ωB97X-D3(BJ) run on gaseous WF5(NH2)⁺, doublet, cation of: amidopentafluorotungsten finished: shortest center-to-ligand W-F distance = 1.789 Å, maximum W–F distance (central atom to ligand) = 1.814 Å, W–N interatomic distance = 2.221 Å, smallest ∠(F–W–F) = 89 degrees, maximum F–W–F valence angle = 164 degrees, smallest angle between W–F and W–N bonds at the same W atom = 81 degrees
ωB97X-D3(BJ) run on gaseous WF6(NMe3)⁻, doublet, in loosely held pieces, anion of: hexafluoro(trimethylamine)tungsten finished: shortest d(W–F) = 1.883 Å, W–N interatomic distance = 4.971 Å
ωB97X-D3(BJ) run on gaseous WF5(SMe)⁺, doublet, cation of: pentafluoro(methanethiolato)tungsten finished: shortest center-to-ligand W-F distance = 1.800 Å, maximum W–F distance (central atom to ligand) = 1.820 Å, W–S interatomic distance = 2.581 Å, smallest ∠(F–W–F) = 89 degrees, maximum F–W–F valence angle = 165 degrees, smallest angle between W–F and W–S bonds at the same W atom = 82 degrees